Computed values

rev-vdW-DF2//r2SCAN+rVV10 predicts that the ligand transfer F* + Zn(acac)2 → acac* + ZnF(acac), which hands acac to a top Zn atom (originally bonded to 4 F and 1 O) on fluorinated wurtzite ZnO(10-10), with 11.9 F per nm² (1.34 nm² cell) (remark: not checked against measurements; the surface is metastable, as it has a lower form) has an adsorption energy E_ads prior to reaction, with negative values for exothermic adsorption of -1.21 eV, a reaction energy ΔE = E(separated products) − E(separated reactants) of 0.18 eV, an energy of reaction from the isolated reactants to the adsorbed products, without desorption of -1.28 eV, an E_des of the gaseous product of 1.46 eV and a net reaction energy including product desorption, relative to the separated reactants, for the lowest-energy surface form found of -0.08 eV.
rev-vdW-DF2 predicts that the band of the O-H stretch of OH bonded to Ga (one mode per cell) at the reacting site before the step O-GaMe2* + H2O → O-GaMe(OH)* + CH4 (earlier: GaMe3 binds at O-H and loses Me as CH4) on amorphous InGaZnO4 slab bearing 6.9 OH per square nanometer of surface (lateral cell size 1.2 nm²) (remark: such values missed their lab check in r2SCAN+rVV10; one small patch, and a learned potential made the glass) has a harmonic frequency ω of 3677 cm⁻¹.
LAK ΔSCF on r2SCAN geometries gives an added Mg atom (bonded to 4 O at 1.95 to 2.04 Å; 2.9 Å into the monoclinic HfO2(001) from the electrode's outer plane) at Mg on Hf's site (2.9 Å into the monoclinic HfO2(001) from the electrode's outer plane) in a stack of monoclinic HfO2(001) between Ti3AlC(001) electrodes (remark: atoms' shifts narrowly missed their lab check; one small model of the interface; the stack's own moments are left out; the oxide's binding energies are probably too high) a Mg 2p XPS peak position in binding energy (EF = 0, calibrated to one measured peak) of 51.08 eV.
PBEsol predicts that the band of the scissor of CH2 bonded to C and three Ru (one mode per cell) at the reacting site before the step Et* → CH2=CH2* + H* (earlier: Et is adsorbed alone) on bare Ru(0001) (1.0 nm² cell) (remark: not checked against measurements) has an IR intensity per cell with the field normal to the surface of 0.1 km/mol.
HSE06 ΔSCF predicts that an O atom (bonded to 2 Si at 1.60 to 1.64 Å with an angle of 123°; 3.5 Å from the defect's centre; 5.9 Å into the amorphous SiO2 from the other interface) at an O vacancy (charge 0; 5.7 Å into the amorphous SiO2 from the interface) in a stack of amorphous SiO2 on amorphous InGaZnO4 (model 2) (remark: atoms' shifts narrowly missed their lab check; one small model of the interface; includes this model's interface dipole) has an O 1s CLS vs. mean BE inside defect-free a-InGaZnO4 of 1.37 eV.
HSE06-D3(BJ)//r2SCAN+rVV10 gives the etch step F2(g) → F (on a further Si) + F (on the site's own Sn and its neighbour Si), with the surface's Sn-Si parted (the first reaction of F2 near the Sn-Si back bond of (*Si)2(*SiF)SnF; Sn in place of the reacting Si atom) on F/Si(100)-(2×1) with F-Si-Si-F dimers (periodic slab with a lateral area of 1.18 nm²) (remark: its k-points omit Γ, so the gap may be too wide) a computed band gap of the thin slab before the reaction step, including surface states of 1.83 eV, an energy of the highest occupied state of the initial slab, referenced to vacuum of -7.21 eV, a lowest unoccupied level of the slab relative to the vacuum level before reaction of -5.38 eV and a computed E_gap (thin slab, incl. surface states, products adsorbed) of 1.51 eV.
transition-state theory with Eckart tunneling on CCSD(T)//ωB97X-D3(BJ) predicts that the protonolysis reaction SiCl4(g) + CH3C(O)OH(g) → SiCl3OC(CH3)(O)(g) + HCl(g) (remark: the same calculation in ωB97M-V missed its lab check on rates; part of the path wasn't followed, so the barrier may be higher) has a log10 k_HPL at 100 °C (k in cm³/molecule/s) of -24.6, a log10 k_HPL at 200 °C (k in cm³/molecule/s) of -22.6, a log10 k_HPL at 300 °C (k in cm³/molecule/s) of -21.2 and a log10 k_HPL at 400 °C (k in cm³/molecule/s) of -20.2.
HSE06 on r2SCAN geometries predicts that an O atom (bonded to 2 In and 1 Zn; 3.19 Å from the defect) at an O vacancy (charge +2; the missing O was bonded to 2 In and 1 Zn; nearest metals Zn at 2.2 Å, In at 2.3 Å, In at 2.9 Å, Ga at 3.0 Å and In at 3.6 Å) in amorphous In-Ga-Zn oxide (In:Ga:Zn = 10:1:1) (remark: such values missed their lab check; a learned potential made the glass) has a C_Q(¹⁷O) of 5.87 MHz.
rev-vdW-DF2 predicts that the reaction SiH3CH3* → SiH2CH3* + H* on Ni/Si-terminated NiSi(111) precovered with 2.6 Si per nm² (1.16 nm² cell) (remark: not checked against measurements) has a ΔE of reaction with adsorbates at infinite separation of -0.75 eV.
r2SCAN+rVV10 predicts that the band of the torsion of NH2 bonded to Al (mixed with the wag of NH2 bonded to Al; rock of NH2 bonded to Al; one mode per cell) at the reacting site before the step N-H* + HfCl4 → N-HfCl3* + HCl on AlN(10-10) surface with each top-layer Al capped by one NH2 and each top-layer N by one H (lateral cell size 0.9 nm²) (remark: less sure, as it couples to atoms that were held) has a harmonic frequency ω of 621 cm⁻¹ and an ω_harm (D in place of H) of 477 cm⁻¹.
HSE06 gives a vacancy of Si next to interstitial H in alpha-quartz SiO2 (P3221) (net spin 2 μB at charge +1 and 1 μB at charge 0) (remark: such energies were too low in their lab check) a vertical emission energy for radiative capture of an electron by the defect in charge state +1 of 1.22 eV and an optical ionization energy (vertical) for hole detrapping from charge +1 of 6.60 eV.
RPBE on r2SCAN+rVV10 geometries gives a shorted capacitor of tetragonal (P4mm) KNbO3 (001) between Fe(001) electrodes (17 cation planes thick, ending in KO, bcc Fe strained to fit the film, abrupt single-domain model) (remark: not checked against measurements; sensitive to the k-mesh; carriers spilled into the film in r2SCAN+rVV10, so barriers and fields reflect a pinned band edge, not the interface) an out-of-plane electric field in the film (negative when opposite to the polarization) of -2.4 MV/cm.